According to Stillinger-Weber (force field), CdZn₃S₂Te₂ (Cmm2) (ordered variant in P2) has an energy difference ΔE with respect to the Cmm2 ordered configuration of 0.007 meV per atom.